BaAg₂SiSe₂Te₂ (#5), (1 0 0) surface, d_slab = 11.0 Å | DFT-r2SCAN (remark: doubtful: the cells may differ in a second way, such as a distortion that only some of them made, so their differences needn't come from the stated change) | electron affinity (EA): 3.72 eV
In₂Al₂NP₃ (#156), (112̄0) surface, d_slab = 5.8 Å | DFT-HSE06 | electron affinity (EA): 4.00 eV
NaAg₄Cl₅ (#139), (1 0 0) surface, d_slab = 5.8 Å | vdW-DF-cx (remark: doubtful: the cells may differ in a second way, such as a distortion that only some of them made, so their differences needn't come from the stated change) | electron affinity (EA): 3.94 eV
ordered PbS₀.₅Te₀.₅ (#160), (112̄0) surface, d_slab = 12.8 Å | HISS | electron affinity (EA): 3.38 eV
LiBaAlF6 (P312), (11-20) surface, 5.1 Å film | vdW-DF-C09 | electron affinity (EA): 1.42 eV
AgAuAl2O4 (P-6m2), (11-20) surface, 4.3 Å film | mBEEF | electron affinity (EA): 3.78 eV
KPb₂C₂O₆F (#194), 2D sheet, 1L | vdW-DF-C09 | electron affinity (EA): 1.96 eV
MgCu2SiSe3Te (Cm), (010) surface, 12.2 Å film | PBEsol+U | electron affinity (EA): 3.92 eV
MgSnPAs (Cc), (010) surface, 4.2 Å film | DFT-HSE06 | electron affinity (EA): 3.91 eV
PbCdSnS₃ (#156), (112̄0) surface, d_slab = 4.0 Å | sX-LDA | electron affinity (EA): 3.22 eV
Hf₃Se₄Te₂ (#12), 2D sheet, 2 ML | TM | electron affinity (EA): 4.89 eV
SrS₃ (#113), (1 0 0) surface, d_slab = 16.6 Å | DFT-HSE06 | electron affinity (EA): 3.47 eV
TiS₂ (#12), 2D sheet, 1L | rVV10 | electron affinity (EA): 5.84 eV
CaYAgS₃ (#11), (1 0 0) surface, d_slab = 21.9 Å | r2SCAN+SOC | electron affinity (EA): 4.53 eV
ordered Mg₀.₅Zn₀.₅Te (#33), (0 1 0) surface, d_slab = 13.3 Å | r2SCAN+D3(BJ)-ATM | electron affinity (EA): 2.98 eV
Sc₂Ge₂Te₅ (#8), (0 1 0) surface, d_slab = 8.8 Å | DFT-r2SCAN | electron affinity (EA): 3.87 eV
ordered Mg₀.₅Zn₀.₅O (#51), (1 0 0) surface, d_slab = 6.4 Å | HSE12 | electron affinity (EA): 2.03 eV
In₂Te₃ (#1), 2D sheet, 1L | r2SCAN+D3(BJ) | electron affinity (EA): 4.16 eV
KTlI₂ (#166), (112̄0) surface, d_slab = 9.8 Å | DFT-PBEsol | electron affinity (EA): 2.24 eV
YNbN2O (Pmc21), (010) surface, 12.3 Å film | DFT-r2SCAN | electron affinity (EA): 3.05 eV
BaIrGeO₆ (#149), (112̄0) surface, d_slab = 7.7 Å | DFT-HSE06 (remark: not the ground state) | electron affinity (EA): 5.78 eV
ordered InP₀.₄As₀.₆ (#5), (1 0 0) surface, d_slab = 19.0 Å | DFT-HSE06 | electron affinity (EA): 3.61 eV
ordered Cd₀.₆Hg₀.₄S₀.₆Se₀.₄ (#5), (1 0 0) surface, d_slab = 18.8 Å | DFT-r2SCAN | electron affinity (EA): 5.22 eV
Sc2SbBi (Pbcm), (100) surface, 8.3 Å film | DFT-HSE06 (remark: doubtful) | electron affinity (EA): 4.23 eV
AgAuCl₄, 2D sheet | WC | electron affinity (EA): 5.92 eV
GeS2 (Fdd2), (100) surface, 11.9 Å film | DFT-r2SCAN (remark: doubtful: the cells may differ in a second way, such as a distortion that only some of them made, so their differences needn't come from the stated change) | electron affinity (EA): 4.38 eV
CuF₃, bromine-for-fluorine substitution (Br_F) in a sheet, 1 of 24 replaced | DFT-r2SCAN (remark: doubtful) | electron affinity (EA): 8.44 eV
ZrSHBr (#160), 2D sheet, 2 ML | r2SCAN+D3(BJ) (remark: doubtful) | electron affinity (EA): 6.11 eV
Mg₂Si (#225), (1 1 1) surface, d_slab = 11.0 Å | HSE06@PBE | electron affinity (EA): 2.57 eV
SnAu₂F₈, 2D sheet | DFT-PBEsol | electron affinity (EA): 7.11 eV
BaTiO₃ (#12), (0 0 1) surface, d_slab = 12.1 Å | HISS | electron affinity (EA): 1.86 eV [observed: BaTiO3 (phase not stated): electron affinity = 3.82 eV (conduction band minimum relative to vacuum)]
ordered Mg₀.₅Zn₀.₅SiO₃ (#15), (1 1 0) surface, d_slab = 12.9 Å | DFT-HSE06 | electron affinity (EA): 2.96 eV